Calculated properties

At the DFT (r2SCAN) level, Lu3Ga5O12 [Ia-3d] shows an elastic constant (C11) of 295 GPa, an elastic constant (C12) of 126 GPa and an elastic constant (C44) of 97.7 GPa.